First-principles data

- silicon nitride (Si3N4) (space group P6_3/m), at 15 GPa, initial structure P63: r2SCAN enthalpy relative to the P63/m phase -0.040 meV atom⁻¹